Computed values

a-InGaZnO (In:Ga:Zn = 2:1:1), O atom (bonded to 2 In and 2 Ga; 3.09 Å from the defect) at an O vacancy (charge 0; the missing O was bonded to 3 In and 1 Zn; nearest metals In at 1.8 Å, In at 2.0 Å, Zn at 2.1 Å, In at 2.6 Å and Ga at 3.3 Å) by HSE06 on r2SCAN geometries (remark: such values missed their lab check; a learned potential made the glass) => nuclear quadrupole coupling constant C_Q of ¹⁷O -3.32 MHz
amorphous InGaZnO4 of low density (5.53 g/cm³), O atom (bonded to 2 Ga and 1 Zn; to 1 In and 2 Ga without the defect; 3.92 Å from the defect) at interstitial H (charge -1; as a hydroxyl; nearest metals In at 2.6 Å, Ga at 2.6 Å, Ga at 3.1 Å, In at 3.3 Å and Ga at 3.4 Å) by LAK on r2SCAN geometries (remark: such values missed their lab check; a learned potential made the glass; metals trap two of the electrons, and in HSE06 such forms are almost never as stable as charge +1) => nuclear quadrupole coupling constant C_Q of ¹⁷O 4.57 MHz
a-InGaZnO (In:Ga:Zn = 3:1:2), O atom (bonded to 2 In and 1 Ga at 1.86 to 2.14 Å), undefected host, quenched structure no. 5 by LAK on r2SCAN geometries (remark: such values missed their lab check; a learned potential made the glass) => nuclear quadrupole coupling constant C_Q of ¹⁷O 5.14 MHz
a-InGaZnO (In:Ga:Zn = 4:2:3), O atom (bonded to 2 In, 1 Ga and 1 Zn; 2.33 Å from the defect) at an O vacancy (charge +2; the missing O was bonded to 2 In, 1 Ga and 1 Zn; nearest metals Zn at 2.0 Å, In at 2.2 Å, Ga at 2.3 Å, In at 2.6 Å and Zn at 3.1 Å) by LAK on r2SCAN geometries (remark: such values missed their lab check; a learned potential made the glass) => nuclear quadrupole coupling constant C_Q of ¹⁷O -2.87 MHz
a-InGaZnO (In:Ga:Zn = 10:1:1), O atom (of a hydroxyl; neighbours Ga at 1.99 Å (which has 5 O), In at 2.23 Å (4 O), In at 2.33 Å (6 O); H at 1.033 Å; 1.03 Å from the defect) at an O vacancy holding two H (charge +2; as one H on metal and a hydroxyl; the missing O was bonded to 3 In and 1 Zn; nearest metals In at 1.9 Å, In at 2.3 Å, Zn at 2.6 Å, In at 2.8 Å and In at 3.4 Å) by LAK on r2SCAN geometries (remark: such values missed their lab check; a learned potential made the glass; the sign means little, as η is near 1) => nuclear quadrupole coupling constant C_Q of ¹⁷O -2.51 MHz, asymmetry η<sub>Q</sub> of the quadrupole coupling tensor 0.98
In<sub>2</sub>O<sub>3</sub> with an amorphous structure, O atom (bonded to 4 In at 2.11 to 2.30 Å) (the higher in coupling of 2 such), undefected host, quenched structure no. 3 by DFT (r2SCAN) (remark: such values missed their lab check; a learned potential made the glass) => nuclear quadrupole coupling constant C_Q of ¹⁷O 2.28 MHz, asymmetry η<sub>Q</sub> of the quadrupole coupling tensor 0.23
amorphous indium gallium oxide with an atomic In:Ga ratio of 2:1, O atom (bonded to 3 In; 2.98 Å from the defect) at an O vacancy (charge +2; the missing O was bonded to 1 In and 2 Ga; nearest metals Ga at 2.1 Å, In at 2.4 Å, Ga at 2.6 Å, In at 3.3 Å and In at 3.3 Å) by HSE06 on r2SCAN geometries (remark: such values missed their lab check; a learned potential made the glass; the sign means little, as η is near 1) => nuclear quadrupole coupling constant C_Q of ¹⁷O 4.87 MHz
amorphous indium zinc oxide with an atomic In:Zn ratio of 1:5, O atom (bonded to 1 In and 3 Zn; 2.48 Å from the defect) at interstitial H (charge -1; as H on metal; nearest metals Zn at 1.7 Å, Zn at 1.9 Å, Zn at 2.3 Å, Zn at 2.6 Å and Zn at 3.1 Å) by DFT (r2SCAN) (remark: such values missed their lab check; a learned potential made the glass; usually not the lowest form at this charge) => nuclear quadrupole coupling constant C_Q of ¹⁷O 2.59 MHz, asymmetry η<sub>Q</sub> of the quadrupole coupling tensor 0.77
amorphous In-Ga oxide (In:Ga = 1:1), O atom (bonded to 3 In; to 3 In and 1 Ga without the defect; 2.32 Å from the defect) at an O vacancy holding one H (charge +1; as H on metal; the missing O was bonded to 2 In and 2 Ga; nearest metals In at 2.2 Å, Ga at 2.4 Å, Ga at 2.4 Å, In at 2.8 Å and Ga at 3.4 Å) by DFT (r2SCAN) (remark: such values missed their lab check; a learned potential made the glass; the sign means little, as η is near 1) => nuclear quadrupole coupling constant C_Q of ¹⁷O -4.70 MHz, asymmetry η<sub>Q</sub> of the quadrupole coupling tensor 0.98
a-InGaZnO (In:Ga:Zn = 1:3:2), O atom (bonded to 3 Ga; to 3 Ga and 1 Zn without the defect; 3.66 Å from the defect) at an O vacancy (charge +2; the missing O was bonded to 3 Ga; nearest metals Ga at 1.7 Å, Ga at 1.9 Å, Zn at 3.1 Å, Zn at 3.3 Å and Ga at 3.4 Å) by DFT (r2SCAN) (remark: such values missed their lab check; a learned potential made the glass; includes a lasting rearrangement of the glass) => nuclear quadrupole coupling constant C_Q of ¹⁷O 3.80 MHz, asymmetry η<sub>Q</sub> of the quadrupole coupling tensor 0.82
Ga<sub>2</sub>O<sub>3</sub> with an amorphous structure, O atom (bonded to 3 Ga at 1.82 to 2.01 Å) (the lower in coupling of 2 such), undefected host, quenched structure no. 4 by LAK on r2SCAN geometries (remark: such values missed their lab check; a learned potential made the glass) => nuclear quadrupole coupling constant C_Q of ¹⁷O 5.36 MHz
a-InGaZnO (In:Ga:Zn = 2:1:3), O atom (bonded to 1 In and 2 Zn; to 1 In and 3 Zn without the defect; 3.33 Å from the defect) at an O vacancy (charge 0; the missing O was bonded to 1 In and 2 Zn; nearest metals In at 1.2 Å, Zn at 2.3 Å, Zn at 2.4 Å, In at 3.0 Å and Zn at 3.1 Å) by DFT (r2SCAN) (remark: such values missed their lab check; a learned potential made the glass; includes a lasting rearrangement of the glass) => nuclear quadrupole coupling constant C_Q of ¹⁷O 3.47 MHz, asymmetry η<sub>Q</sub> of the quadrupole coupling tensor 0.64
amorphous In-Zn oxide (In:Zn = 1:2), O atom (bonded to 4 Zn at 1.88 to 2.28 Å), defect-free, quenched sample 1 by LAK on r2SCAN geometries (remark: such values missed their lab check; a learned potential made the glass) => nuclear quadrupole coupling constant C_Q of ¹⁷O 2.49 MHz
a-InGaZnO (In:Ga:Zn = 1:1:4), O atom (neighbours Ga at 1.90 Å (which has 4 O), Zn at 1.94 Å (4 O), Zn at 1.98 Å (3 O), Zn at 2.05 Å (3 O); 3.17 Å from the defect) at an O vacancy (charge 0; the missing O was bonded to 4 Zn; nearest metals Zn at 1.5 Å, Zn at 1.8 Å, Zn at 1.9 Å, Zn at 3.2 Å and Zn at 3.3 Å) by DFT (r2SCAN) (remark: such values missed their lab check; a learned potential made the glass; the sign means little, as η is near 1) => nuclear quadrupole coupling constant C_Q of ¹⁷O -2.12 MHz, asymmetry η<sub>Q</sub> of the quadrupole coupling tensor 0.90
a-InGaZnO (In:Ga:Zn = 5:1:6), O atom (bonded to 1 Ga and 3 Zn; to 1 Ga and 2 Zn without the defect; 3.70 Å from the defect) at an O vacancy (charge +2; the missing O was bonded to 1 In and 3 Zn; nearest metals Zn at 1.8 Å, Zn at 2.4 Å, Zn at 2.5 Å, Zn at 2.9 Å and In at 3.2 Å) by HSE06 on r2SCAN geometries (remark: such values missed their lab check; a learned potential made the glass) => nuclear quadrupole coupling constant C_Q of ¹⁷O -3.86 MHz
a-InGaZnO (In:Ga:Zn = 1:4:1), O atom (bonded to 1 In and 2 Ga; 3.11 Å from the defect) at an O vacancy (charge +2; the missing O was bonded to 3 Ga; nearest metals Ga at 2.0 Å, Ga at 2.1 Å, Ga at 2.2 Å, Ga at 2.9 Å and Ga at 3.5 Å) by DFT (r2SCAN) (remark: such values missed their lab check; a learned potential made the glass; includes a lasting rearrangement of the glass) => nuclear quadrupole coupling constant C_Q of ¹⁷O 4.27 MHz, asymmetry η<sub>Q</sub> of the quadrupole coupling tensor 0.46
amorphous gallium zinc oxide with an atomic Ga:Zn ratio of 1:5, O atom (bonded to 4 Zn at 1.90 to 2.03 Å), undefected host, quenched structure no. 1 by LAK on r2SCAN geometries (remark: such values missed their lab check; a learned potential made the glass; the sign means little, as η is near 1) => nuclear quadrupole coupling constant C_Q of ¹⁷O -1.81 MHz
amorphous indium gallium oxide with an atomic In:Ga ratio of 1:2, O atom (bonded to 3 Ga at 1.86 to 1.94 Å), undefected host, quenched structure no. 2 by LAK on r2SCAN geometries (remark: such values missed their lab check; a learned potential made the glass) => nuclear quadrupole coupling constant C_Q of ¹⁷O 4.89 MHz
amorphous indium gallium oxide with an atomic In:Ga ratio of 3:1, O atom (bonded to 3 In and 1 Ga at 1.98 to 2.26 Å), undefected host, quenched structure no. 4 by HSE06 on r2SCAN geometries (remark: such values missed their lab check; a learned potential made the glass) => nuclear quadrupole coupling constant C_Q of ¹⁷O 2.19 MHz
amorphous In-Zn oxide (In:Zn = 2:1), O atom (bonded to 2 In and 2 Zn at 2.05 to 2.13 Å), defect-free, quenched sample 1 by r2SCAN with semicore states (remark: such values missed their lab check; a learned potential made the glass; the sign means little, as η is near 1) => nuclear quadrupole coupling constant C_Q of ¹⁷O 2.71 MHz
amorphous In-Zn oxide (In:Zn = 1:3), O atom (bonded to 2 In and 2 Zn; 3.18 Å from the defect) at an O vacancy holding one H (charge -1; as H on metal; the missing O was bonded to 3 In and 1 Zn; nearest metals In at 1.7 Å, Zn at 2.0 Å, Zn at 2.2 Å, Zn at 2.7 Å and Zn at 3.0 Å) by DFT (r2SCAN) (remark: such values missed their lab check; a learned potential made the glass; it may ionize in a larger cell; metals trap two of the electrons, and in HSE06 such forms are almost never as stable as charge +1) => nuclear quadrupole coupling constant C_Q of ¹⁷O 3.04 MHz, asymmetry η<sub>Q</sub> of the quadrupole coupling tensor 0.37
amorphous gallium zinc oxide with an atomic Ga:Zn ratio of 5:1, O atom (bonded to 3 Ga; 2.82 Å from the defect) at an O vacancy holding one H (charge -1; as H on metal; the missing O was bonded to 2 Ga and 2 Zn; nearest metals Ga at 1.4 Å, Ga at 1.7 Å, Ga at 2.1 Å, Ga at 3.0 Å and Ga at 3.6 Å) by LAK on r2SCAN geometries (remark: such values missed their lab check; a learned potential made the glass; metals trap two of the electrons, and in HSE06 such forms are almost never as stable as charge +1) => nuclear quadrupole coupling constant C_Q of ¹⁷O 6.04 MHz
a-InGaZnO (In:Ga:Zn = 3:1:1), O atom (bonded to 1 In, 1 Ga and 1 Zn at 1.84 to 2.21 Å), undefected host, quenched structure no. 3 by r2SCAN with semicore states (remark: such values missed their lab check; a learned potential made the glass) => nuclear quadrupole coupling constant C_Q of ¹⁷O 4.43 MHz
amorphous In-Ga-Zn oxide (In:Ga:Zn = 1:1:2), O atom (bonded to 1 In and 2 Zn; 3.11 Å from the defect) at an O vacancy holding one H (charge +1; as H on metal; the missing O was bonded to 1 In and 3 Zn; nearest metals Zn at 1.8 Å, In at 2.1 Å, Zn at 2.3 Å, Zn at 2.5 Å and Zn at 3.6 Å) by DFT (r2SCAN) (remark: such values missed their lab check; a learned potential made the glass) => nuclear quadrupole coupling constant C_Q of ¹⁷O 4.87 MHz, asymmetry η<sub>Q</sub> of the quadrupole coupling tensor 0.42
amorphous gallium zinc oxide with an atomic Ga:Zn ratio of 2:1, O atom (bonded to 1 Ga and 2 Zn; 3.08 Å from the defect) at an O vacancy (charge +2; the missing O was bonded to 2 Ga and 1 Zn; nearest metals Zn at 2.6 Å, Ga at 2.9 Å, Ga at 3.0 Å, Ga at 3.1 Å and Ga at 3.2 Å) by HSE06 on r2SCAN geometries (remark: such values missed their lab check; a learned potential made the glass; the sign means little, as η is near 1) => nuclear quadrupole coupling constant C_Q of ¹⁷O 4.91 MHz
a-InGaZnO (In:Ga:Zn = 2:2:1), O atom (bonded to 2 In and 1 Ga at 1.84 to 2.19 Å), undefected host, quenched structure no. 5 by r2SCAN with semicore states (remark: such values missed their lab check; a learned potential made the glass) => nuclear quadrupole coupling constant C_Q of ¹⁷O -3.32 MHz
amorphous In-Ga-Zn oxide (In:Ga:Zn = 5:1:3), O atom (bonded to 1 In and 3 Zn; 3.79 Å from the defect) at interstitial H (charge -1; as a hydroxyl; nearest metals Zn at 2.4 Å, In at 2.6 Å, Zn at 2.6 Å, In at 2.7 Å and Zn at 2.9 Å) by DFT (r2SCAN) (remark: such values missed their lab check; a learned potential made the glass; it may ionize in a larger cell; metals trap two of the electrons, and in HSE06 such forms are almost never as stable as charge +1; includes a lasting rearrangement of the glass) => nuclear quadrupole coupling constant C_Q of ¹⁷O 2.88 MHz, asymmetry η<sub>Q</sub> of the quadrupole coupling tensor 0.43
a-InGaZnO (In:Ga:Zn = 4:1:1), O atom (bonded to 3 In and 1 Ga; 2.98 Å from the defect) at an O vacancy (charge +2; the missing O was bonded to 3 In and 1 Ga; nearest metals In at 2.2 Å, In at 2.4 Å, Ga at 2.6 Å, In at 2.8 Å and In at 3.8 Å) by LAK on r2SCAN geometries (remark: such values missed their lab check; a learned potential made the glass) => nuclear quadrupole coupling constant C_Q of ¹⁷O 2.14 MHz